First-principles data

| Formula | Symmetry | System | Theory | Result |
|---|---|---|---|---|
| Si₅C | #119 | nitrogen substituting for carbon (NC), 1-in-5 replacement | LAK | density of electronic states g(E) within roughly 0.4 eV on either side of the Fermi level 0.087 states/eV per atom |
| SnGe₇Si₂ | #160 | gallium substituting for silicon (GaSi) (next to 4 Ge), dopant: Ga, 25% | DFT (PBE) | density of electronic states g(E) within roughly 0.4 eV on either side of the Fermi level 0.126 states/eV per atom |
| ZnMn | #221 | neutral manganese vacancy (VMn), 32 atoms per supercell | DFT (PBEsol) | density of electronic states g(E) within roughly 0.4 eV on either side of the Fermi level 0.618 states/eV per atom; near-EF spin polarization -40.35 %; total magnetic moment per cell 42.06 μ_B; largest single-site spin moment (m_max) 2.923 μ_B |
| orthorhombic palladium monogermanide (010) surface | - | 8.9 Å slab | DFT (PBEsol) | density of electronic states g(E) within roughly 0.4 eV on either side of the Fermi level 0.435 states/eV per atom |
| Cd₄RbAs₃ | #166 | neutral antisite cadmium on the arsenic sublattice (CdAs) (8-fold site), 32 atoms per supercell | DFT (PBEsol) | density of electronic states g(E) within roughly 0.4 eV on either side of the Fermi level 0.143 states/eV per atom |
| molybdenum monoarsenide | #194 | phosphorus substituting for arsenic (PAs), dopant: P, 25% | DFT (PBE) | density of electronic states g(E) within roughly 0.4 eV on either side of the Fermi level 0.488 states/eV per atom |
| Nb₂LiO₅ | #10 | - | r2SCAN meta-GGA | density of electronic states g(E) within roughly 0.4 eV on either side of the Fermi level 0.185 states/eV per atom |
| Ti2AlN | P63/mmc | neutral C interstitial, 32-atom cell | optB88-vdW | density of electronic states g(E) within roughly 0.4 eV on either side of the Fermi level 0.489 states/eV per atom |
| AlCdTi₄C₂ | #187 | neutral aluminum vacancy (VAl), 32 atoms per supercell | DFT (PBE) | density of electronic states g(E) within roughly 0.4 eV on either side of the Fermi level 0.622 states/eV per atom |
| EuF2 | Fm-3m | - | DFT-LDA | density of electronic states g(E) within roughly 0.4 eV on either side of the Fermi level 0.277 states/eV per atom; near-EF spin polarization 88.50 %; largest single-site spin moment (m_max) 6.810 μ_B |
| CuScSi | #157 | neutral antisite copper on the silicon sublattice (CuSi) (next to 3 Cu and 6 Sc), 27 atoms per supercell | DFT-LDA | density of electronic states g(E) within roughly 0.4 eV on either side of the Fermi level 0.386 states/eV per atom |
| Hg₃AuS₂ | #51 | - | rSCAN | density of electronic states g(E) within roughly 0.4 eV on either side of the Fermi level 0.336 states/eV per atom |